Simulation summary

r²SCAN molecular dynamics run on hydroxylated α-Al2O3(0001), with 15.3 bridging OH per nm², then modified (added HF: 0.7 per nm²), recoil ejection of F from the surface, kick along the outward normal to the F atom, which has 2 F-Al bonds to the surface and lies 3.22 Å below the highest atom, 1.37 nm² cell at 0 K, one trajectory after a recoil of 9.583 eV finished: peak pull-back force F_max(F) = 2.76 eV/Å, height of the F atom above its initial position when the force peaks = 0.63 Å, ejection angle from the surface normal as the F clears the surface = 3 °, parallel kinetic energy E_∥ of F on clearing the surface = 0.01 eV, kinetic energy E_k of the slab as the fluorine atom comes free of the surface = 0.63 eV, maximum slab-atom displacement d_max as the F clears the surface = 0.40 Å